Simulation summary

compound, case, functional, distance between the Si and Cl atoms that become bonded in the reaction [Å], Si–Cl Mayer BO (bond made in the reaction)
product complex of the gas-phase ligand exchange Co(tmeda)Cl2 + SiH2I2 → Co(tmeda)ClI + SiH2ClI, quartet; tmeda: tetramethylethylenediamine, ωB97X-D3(BJ), 2.06, 1.08
gas-phase complex formed between WCl₅ and cyclic OSiH₂OSiH₂OSiH₂OSiH₂ before they react to yield W(OSiH₂OSiH₂OSiH₂OSiH₂Cl)Cl₄, doublet; second reactant: a molecular model of a siloxane ring of four Si; surface modeled: silica, ωB97X-D3(BJ), 3.17, 0.08